Relaxed structures from a DFT study of Cd on Al's site at the Sb core of the 30° Shockley partial in AlSb (F-43m)

They can include metastable forms and reference structures, such as a clean host or a free molecule. Learned potentials proposed many of the starting structures, and made any amorphous part.

The defect in the dipole's cell (Al287CdSb288, charge -1), relaxed in r2SCAN:
576
Lattice="23.3494 -21.4254 1.0394 22.1577 21.4254 -0.9375 0 0 17.4789" pbc="T T T"
Sb 13.608 10.247 -0.398
Al 16.149 11.128 -0.261
Al 31.293 11.141 -0.329
Sb 18.729 6.682 -0.209
Sb 26.308 6.671 -0.178
Al 21.256 7.562 -0.176
Al 28.823 7.556 -0.237
Sb 21.228 10.237 -0.191
Sb 28.789 10.227 -0.242
Al 23.752 11.122 -0.186
Sb 16.181 13.811 -0.234
Al 18.72 14.697 -0.156
Al 26.27 14.686 -0.18
Sb 23.873 3.106 -0.088
Al 18.813 4.008 -0.144
Al 26.385 3.998 -0.116
Sb 23.752 13.796 -0.147
Sb 18.79 17.374 -0.064
Sb 26.293 17.359 -0.099
Al 24 0.434 0.043
Al 21.328 18.282 -0.038
Sb 14.126 -0.516 0.14
Al 16.57 0.455 0.051
Al 14.151 -3.186 0.296
Al 29.27 -3.114 0.254
Sb 34.463 -3.903 0.414
Al 11.684 -6.862 0.502
Al 34.444 -6.608 0.522
Sb 11.712 -4.235 0.515
Sb 9.135 -7.63 0.643
Al 6.638 -3.159 0.767
Al 37.025 -3.063 0.909
Sb 6.679 -0.476 0.912
Al 4.239 0.486 1.034
Sb 44.898 -0.462 1.163
Al 42.399 0.447 1.23
Sb 4.576 3.145 1.294
Sb 37.192 -0.403 1.366
Al 7.141 4.007 1.385
Sb 7.245 6.694 1.487
Al 37.577 4.08 1.615
Sb 37.62 6.742 1.655
Al 9.799 7.577 1.715
Sb 12.475 3.049 1.767
Sb 35.07 3.26 1.809
Al 32.585 7.621 1.804
Sb 32.567 10.281 1.831
Al 12.342 11.18 1.761
Al 14.956 3.991 1.933
Sb 14.902 6.678 1.877
Sb 30.093 6.68 1.939
Sb 17.428 10.245 1.936
Sb 10.421 -0.647 2.006
Al 30.158 4.004 2.005
Sb 22.524 6.672 2.018
Al 17.434 7.564 1.96
Al 25.044 7.557 2.008
Sb 25.011 10.23 1.996
Al 19.959 11.128 1.992
Al 27.529 11.116 1.952
Sb 19.978 13.806 2.031
Sb 27.521 13.786 1.987
Al 22.505 14.698 2.049
Sb 32.74 -0.449 2.12
Sb 20.078 3.115 2.072
Sb 27.653 3.109 2.071
Al 22.597 3.998 2.084
Sb 22.56 17.374 2.141
Al 25.084 18.282 2.116
Sb 25.302 -0.458 2.222
Al 20.235 0.447 2.248
Al 27.812 0.437 2.182
Al 12.823 0.46 2.236
Sb 17.729 -0.449 2.299
Sb 20.396 -18.298 2.392
Al 22.915 -17.392 2.353
Sb 22.993 -14.716 2.437
Al 25.523 -13.827 2.448
Al 22.992 -6.689 2.449
Sb 22.929 -4.015 2.378
Al 17.876 -3.12 2.407
Al 25.451 -3.129 2.382
Al 17.973 -13.806 2.504
Sb 17.979 -11.137 2.533
Sb 25.55 -11.148 2.48
Al 28.084 -10.262 2.528
Al 20.496 -10.249 2.483
Sb 20.472 -7.576 2.467
Sb 28.074 -7.582 2.499
Sb 15.378 -4.036 2.504
Sb 30.563 -4.005 2.481
Al 33.091 -3.073 2.532
Al 15.422 -6.708 2.552
Al 30.605 -6.682 2.581
Al 10.398 -3.261 2.621
Al 35.055 0.721 2.618
Sb 33.158 -11.153 2.675
Al 12.935 -10.286 2.675
Sb 12.921 -7.624 2.712
Sb 35.716 -7.547 2.738
Al 7.873 -6.75 2.842
Sb 7.885 -4.089 2.905
Al 38.265 -6.696 2.979
Al 8.105 0.463 2.987
Sb 38.325 -4.017 3.069
Al 40.887 -3.142 3.169
Sb 3.08 -0.461 3.235
Al 0.589 0.458 3.297
Sb 41.15 -0.472 3.396
Al 38.653 0.401 3.501
Sb 8.396 3.055 3.522
Sb 38.8 3.103 3.749
Sb 11.071 6.703 3.911
Al 36.366 7.612 3.86
Cd 11.064 3.893 3.999
Al 33.867 4.181 4.004
Sb 33.828 6.82 3.995
Al 13.587 7.582 4.026
Sb 13.625 10.275 3.97
Al 31.308 11.141 4.036
Al 28.831 7.569 4.128
Sb 28.796 10.24 4.126
Al 16.157 11.153 4.109
Sb 16.179 13.834 4.14
Sb 16.245 3.117 4.181
Sb 31.425 3.109 4.176
Al 18.778 3.997 4.235
Al 26.385 3.999 4.249
Sb 18.719 6.674 4.16
Sb 26.317 6.673 4.189
Al 21.247 7.558 4.195
Sb 21.228 10.235 4.178
Al 23.752 11.124 4.184
Sb 23.764 13.801 4.221
Al 18.717 14.706 4.219
Al 26.285 14.695 4.189
Al 31.519 0.413 4.33
Sb 23.876 3.109 4.277
Sb 18.774 17.381 4.318
Sb 26.339 17.373 4.27
Al 21.31 18.284 4.339
Sb 21.535 -0.453 4.42
Sb 29.019 -0.458 4.413
Al 24.038 0.438 4.398
Al 16.397 0.455 4.449
Sb 24.157 -18.29 4.533
Al 26.696 -17.391 4.545
Al 19.143 -17.4 4.595
Sb 26.784 -14.712 4.635
Al 21.733 -13.824 4.631
Sb 24.26 -7.582 4.643
Sb 19.15 -4.019 4.588
Sb 26.73 -4.023 4.59
Al 21.659 -3.124 4.554
Al 29.255 -3.119 4.631
Sb 13.87 -0.464 4.565
Sb 19.214 -14.72 4.671
Al 29.33 -13.83 4.703
Sb 21.752 -11.146 4.665
Sb 29.363 -11.142 4.726
Al 16.721 -10.256 4.73
Al 24.278 -10.258 4.662
Sb 16.699 -7.588 4.721
Al 19.21 -6.69 4.654
Al 26.789 -6.697 4.67
Al 14.098 -3.128 4.674
Sb 14.214 -11.159 4.827
Al 31.903 -10.244 4.847
Sb 31.915 -7.548 4.79
Sb 34.483 -3.902 4.78
Al 11.625 -6.688 4.878
Al 34.451 -6.608 4.889
Sb 11.59 -3.993 4.892
Sb 9.13 -7.617 5.011
Al 6.706 -3.16 5.142
Sb 6.97 -0.485 5.247
Al 35.115 0.72 5.233
Al 37.066 -3.096 5.258
Al 4.446 0.455 5.377
Sb 44.82 -0.46 5.559
Al 42.322 0.45 5.637
Sb 37.43 -0.47 5.714
Sb 4.61 3.127 5.687
Al 7.172 3.985 5.71
Sb 7.258 6.676 5.842
Al 37.604 4.083 5.954
Sb 37.628 6.744 6.024
Al 9.803 7.58 6.045
Sb 35.115 3.237 6.132
Al 12.341 11.181 6.127
Sb 14.891 6.659 6.233
Al 32.578 7.631 6.207
Sb 32.565 10.288 6.214
Sb 12.471 2.999 6.307
Al 30.147 4.01 6.341
Sb 30.087 6.685 6.307
Al 17.425 7.554 6.328
Sb 17.425 10.237 6.301
Al 27.528 11.11 6.323
Sb 20.082 3.115 6.436
Sb 27.644 3.11 6.44
Al 14.961 3.967 6.366
Sb 22.526 6.671 6.385
Al 25.046 7.555 6.373
Sb 25.01 10.228 6.365
Al 19.958 11.122 6.361
Sb 19.981 13.801 6.396
Sb 27.516 13.779 6.362
Al 22.508 14.696 6.414
Sb 32.96 -0.389 6.472
Al 22.601 3.998 6.45
Sb 22.568 17.373 6.5
Al 25.091 18.286 6.471
Sb 17.758 -0.455 6.597
Sb 25.27 -0.462 6.613
Al 20.256 0.447 6.58
Al 27.769 0.437 6.583
Al 22.904 -17.391 6.729
Sb 20.38 -18.296 6.768
Sb 22.988 -14.714 6.809
Al 25.518 -13.82 6.818
Sb 25.551 -11.141 6.849
Sb 20.47 -7.576 6.842
Al 22.99 -6.691 6.822
Sb 15.378 -4.039 6.84
Sb 22.925 -4.018 6.753
Sb 30.588 -3.983 6.845
Al 17.878 -3.125 6.761
Al 25.445 -3.131 6.755
Al 17.979 -13.804 6.871
Sb 17.98 -11.134 6.907
Al 28.087 -10.254 6.899
Al 20.497 -10.249 6.855
Sb 28.083 -7.572 6.869
Al 15.427 -6.71 6.905
Al 30.617 -6.666 6.949
Al 33.122 -3.038 6.89
Al 12.712 0.419 6.855
Al 12.935 -10.289 7.01
Sb 12.924 -7.629 7.005
Sb 33.157 -11.151 7.07
Sb 35.711 -7.546 7.114
Al 7.869 -6.768 7.222
Al 10.377 -3.275 7.199
Sb 7.868 -4.111 7.314
Al 38.258 -6.692 7.361
Sb 38.306 -4.011 7.468
Sb 3.121 -0.455 7.528
Al 40.866 -3.132 7.552
Al 0.624 0.458 7.616
Al 8.017 0.49 7.55
Sb 10.385 -0.662 7.818
Sb 41.056 -0.455 7.82
Sb 8.476 3.12 7.925
Al 38.55 0.476 7.963
Sb 38.782 3.15 8.134
Al 36.362 7.618 8.226
Al 11.087 3.911 8.336
Al 33.866 4.059 8.346
Sb 11.063 6.62 8.274
Sb 13.608 10.247 8.336
Sb 33.852 6.73 8.353
Al 13.601 7.548 8.392
Al 31.294 11.139 8.41
Sb 31.39 3.136 8.533
Sb 18.729 6.684 8.527
Al 28.823 7.555 8.501
Sb 21.229 10.238 8.549
Sb 28.789 10.227 8.498
Al 16.149 11.128 8.475
Sb 16.181 13.812 8.504
Al 31.605 0.474 8.615
Sb 16.307 3.112 8.568
Sb 23.872 3.106 8.648
Al 18.818 4.011 8.614
Al 26.384 3.998 8.621
Sb 26.308 6.67 8.561
Al 21.256 7.564 8.564
Al 23.753 11.124 8.554
Sb 23.756 13.799 8.593
Al 18.72 14.697 8.582
Al 26.274 14.69 8.56
Sb 26.302 17.365 8.643
Sb 29.097 -0.448 8.746
Sb 18.79 17.374 8.675
Al 21.328 18.282 8.702
Sb 21.489 -0.453 8.801
Al 23.999 0.434 8.781
Al 16.584 0.454 8.801
Sb 24.16 -18.291 8.9
Al 26.695 -17.391 8.909
Al 21.646 -3.124 8.924
Sb 14.141 -0.517 8.915
Al 19.143 -17.394 8.974
Sb 19.213 -14.717 9.044
Sb 26.786 -14.713 8.997
Al 21.733 -13.823 9.003
Sb 21.756 -11.145 9.034
Al 24.281 -10.256 9.032
Sb 24.267 -7.579 9.011
Al 19.196 -6.689 9.024
Al 26.796 -6.691 9.038
Sb 19.133 -4.015 8.959
Sb 26.742 -4.015 8.956
Al 29.269 -3.114 8.994
Al 29.335 -13.842 9.056
Sb 29.361 -11.152 9.094
Al 16.709 -10.255 9.099
Sb 16.681 -7.584 9.092
Al 14.153 -3.187 9.054
Sb 14.191 -11.138 9.196
Al 31.894 -10.238 9.224
Sb 31.907 -7.545 9.167
Al 11.687 -6.868 9.242
Sb 34.463 -3.904 9.157
Al 34.443 -6.609 9.264
Sb 11.715 -4.241 9.252
Sb 9.137 -7.633 9.383
Al 6.648 -3.147 9.51
Al 37.024 -3.063 9.649
Sb 6.704 -0.455 9.664
Al 4.254 0.486 9.778
Sb 44.896 -0.463 9.904
Al 42.397 0.447 9.971
Sb 37.191 -0.403 10.105
Sb 4.612 3.143 10.051
Al 7.189 4.006 10.109
Sb 7.241 6.688 10.225
Al 37.575 4.08 10.353
Sb 37.618 6.742 10.393
Al 9.797 7.541 10.429
Sb 35.068 3.26 10.547
Al 32.586 7.619 10.543
Al 12.342 11.169 10.497
Sb 12.446 3.071 10.589
Sb 14.909 6.679 10.606
Sb 32.568 10.278 10.57
Sb 10.441 -0.671 10.74
Al 14.974 3.999 10.701
Al 30.159 4.004 10.743
Sb 30.093 6.68 10.677
Al 17.444 7.564 10.699
Al 25.046 7.558 10.747
Sb 17.427 10.244 10.674
Sb 25.013 10.231 10.735
Al 19.959 11.128 10.732
Al 27.531 11.115 10.691
Sb 27.522 13.786 10.727
Sb 20.091 3.113 10.819
Sb 27.654 3.11 10.808
Al 22.608 4 10.826
Sb 22.526 6.673 10.757
Sb 19.977 13.805 10.77
Al 22.505 14.698 10.788
Sb 32.739 -0.45 10.859
Al 27.812 0.438 10.92
Sb 22.561 17.374 10.88
Al 25.085 18.283 10.855
Sb 17.742 -0.454 11.045
Sb 25.303 -0.458 10.959
Al 12.827 0.445 11.01
Al 20.245 0.444 10.991
Sb 20.393 -18.298 11.135
Al 22.911 -17.391 11.098
Sb 22.93 -4.016 11.115
Al 17.883 -3.126 11.15
Al 25.451 -3.129 11.12
Sb 22.991 -14.715 11.178
Al 17.972 -13.807 11.242
Al 25.522 -13.825 11.186
Sb 25.547 -11.147 11.22
Al 20.495 -10.25 11.22
Sb 20.472 -7.577 11.204
Sb 28.072 -7.583 11.239
Al 22.992 -6.689 11.187
Sb 30.561 -4.003 11.223
Sb 17.978 -11.138 11.27
Al 28.081 -10.263 11.266
Al 15.426 -6.716 11.295
Al 30.602 -6.68 11.325
Sb 15.386 -4.045 11.252
Al 33.089 -3.074 11.273
Sb 33.164 -11.181 11.427
Al 12.936 -10.289 11.415
Al 10.404 -3.283 11.364
Al 35.053 0.721 11.357
Sb 12.923 -7.628 11.453
Sb 35.713 -7.556 11.48
Al 7.875 -6.754 11.581
Sb 7.888 -4.091 11.645
Al 38.263 -6.703 11.719
Al 8.163 0.46 11.738
Sb 38.322 -4.022 11.809
Al 40.884 -3.145 11.908
Sb 3.082 -0.46 11.972
Al 0.588 0.457 12.037
Sb 41.146 -0.475 12.135
Al 38.65 0.4 12.241
Sb 8.502 3.086 12.291
Sb 38.795 3.101 12.488
Al 36.366 7.61 12.6
Al 11.085 3.906 12.694
Al 33.867 4.18 12.744
Sb 11.071 6.613 12.655
Sb 33.827 6.818 12.735
Sb 13.608 10.245 12.711
Al 13.607 7.546 12.77
Al 16.147 11.132 12.849
Al 31.31 11.139 12.775
Sb 16.262 3.11 12.927
Sb 31.424 3.109 12.915
Sb 18.723 6.674 12.901
Sb 26.319 6.674 12.928
Al 21.252 7.559 12.935
Al 28.833 7.569 12.867
Sb 21.229 10.235 12.918
Sb 28.798 10.241 12.865
Al 23.754 11.126 12.924
Sb 16.17 13.818 12.879
Al 26.288 14.698 12.928
Sb 23.886 3.108 13.017
Al 18.796 3.998 12.979
Al 26.393 4 12.989
Sb 23.766 13.803 12.961
Al 18.71 14.697 12.958
Sb 26.343 17.377 13.008
Al 24.045 0.438 13.138
Al 31.518 0.414 13.069
Sb 18.769 17.374 13.057
Al 21.305 18.28 13.076
Sb 21.544 -0.457 13.162
Sb 29.017 -0.455 13.152
Al 16.41 0.446 13.193
Sb 24.164 -18.29 13.272
Al 19.136 -17.399 13.334
Al 26.705 -17.388 13.284
Sb 19.157 -4.024 13.329
Sb 26.729 -4.022 13.329
Al 21.665 -3.127 13.294
Sb 13.882 -0.473 13.319
Sb 19.212 -14.72 13.41
Sb 26.783 -14.71 13.374
Al 21.73 -13.822 13.37
Al 29.327 -13.829 13.443
Sb 21.75 -11.145 13.404
Al 24.275 -10.256 13.4
Sb 24.258 -7.58 13.382
Al 19.213 -6.695 13.393
Al 26.787 -6.696 13.409
Al 14.103 -3.142 13.42
Al 29.253 -3.116 13.371
Sb 29.36 -11.144 13.465
Al 16.723 -10.263 13.469
Sb 16.704 -7.597 13.46
Sb 31.914 -7.557 13.53
Sb 34.481 -3.906 13.52
Sb 14.214 -11.161 13.567
Al 31.902 -10.255 13.587
Al 11.628 -6.694 13.62
Al 34.45 -6.613 13.629
Sb 11.593 -3.998 13.638
Sb 9.132 -7.619 13.75
Al 6.711 -3.152 13.876
Al 37.064 -3.1 13.998
Sb 6.976 -0.471 13.979
Al 35.114 0.719 13.972
Al 4.446 0.456 14.112
Sb 44.814 -0.463 14.294
Al 42.317 0.449 14.374
Sb 4.638 3.129 14.413
Sb 37.427 -0.473 14.454
Al 7.202 3.999 14.481
Sb 7.251 6.684 14.588
Al 37.602 4.082 14.694
Sb 37.628 6.743 14.764
Al 9.802 7.542 14.812
Sb 35.113 3.236 14.873
Al 32.579 7.631 14.947
Al 12.342 11.171 14.871
Sb 12.399 3.047 14.955
Sb 14.895 6.66 14.987
Sb 30.087 6.686 15.048
Sb 17.423 10.234 15.043
Sb 32.565 10.288 14.955
Al 14.947 3.974 15.079
Al 30.149 4.01 15.082
Sb 22.529 6.672 15.125
Al 17.433 7.553 15.071
Al 25.048 7.556 15.113
Sb 25.012 10.229 15.104
Al 19.957 11.121 15.1
Al 27.529 11.111 15.062
Sb 19.979 13.799 15.135
Sb 27.516 13.78 15.102
Sb 32.959 -0.389 15.211
Sb 20.097 3.113 15.173
Sb 27.646 3.111 15.182
Al 22.612 3.999 15.189
Al 22.506 14.695 15.153
Sb 22.565 17.372 15.237
Al 25.088 18.286 15.208
Sb 17.765 -0.46 15.34
Al 20.263 0.444 15.319
Al 27.77 0.439 15.324
Sb 25.273 -0.462 15.355
Sb 20.375 -18.297 15.503
Al 22.898 -17.389 15.461
Sb 22.986 -14.712 15.547
Sb 22.927 -4.018 15.495
Al 17.883 -3.131 15.5
Al 25.446 -3.131 15.496
Al 17.979 -13.805 15.612
Al 25.515 -13.815 15.557
Sb 17.98 -11.136 15.648
Sb 25.547 -11.137 15.587
Al 28.083 -10.252 15.638
Al 20.496 -10.249 15.596
Sb 20.47 -7.577 15.584
Sb 28.082 -7.57 15.607
Al 15.431 -6.721 15.642
Al 22.99 -6.691 15.563
Sb 15.388 -4.053 15.578
Sb 30.587 -3.981 15.582
Al 33.121 -3.039 15.628
Al 12.671 0.432 15.564
Sb 12.925 -7.631 15.748
Al 30.616 -6.664 15.684
Sb 33.165 -11.181 15.797
Al 12.935 -10.291 15.751
Sb 35.709 -7.554 15.852
Al 10.377 -3.27 15.941
Al 7.87 -6.766 15.959
Sb 7.867 -4.108 16.049
Al 38.256 -6.698 16.101
Sb 38.304 -4.015 16.207
Al 40.864 -3.135 16.291
Sb 3.114 -0.455 16.26
Al 0.618 0.459 16.348
Al 8.001 0.493 16.297
Sb 10.368 -0.656 16.561
Sb 41.055 -0.457 16.558
Al 38.55 0.475 16.701
Sb 8.462 3.119 16.693
Sb 38.782 3.149 16.873
Sb 11.059 6.619 17.039
Al 36.362 7.617 16.967
Al 11.077 3.909 17.077
Al 33.866 4.059 17.087
Sb 33.852 6.73 17.093
Al 13.597 7.548 17.147
Sb 16.3 3.113 17.282
Sb 31.391 3.137 17.274
Al 31.606 0.474 17.355
Sb 21.49 -0.453 17.543
Sb 29.098 -0.448 17.487
Sb 24.157 -18.289 17.624
Al 26.69 -17.386 17.631
Al 19.142 -17.395 17.712
Sb 26.785 -14.709 17.732
Al 21.733 -13.822 17.743
Sb 19.134 -4.016 17.701
Sb 26.742 -4.015 17.697
Al 21.646 -3.124 17.665
Sb 19.213 -14.717 17.784
Al 29.332 -13.835 17.811
Sb 21.756 -11.145 17.775
Sb 29.36 -11.146 17.829
Al 16.709 -10.256 17.84
Al 24.281 -10.255 17.773
Sb 16.682 -7.585 17.834
Sb 24.267 -7.579 17.752
Al 19.196 -6.689 17.766
Al 26.796 -6.691 17.778
Sb 14.191 -11.138 17.937
Al 31.896 -10.239 17.949
Sb 31.908 -7.545 17.894
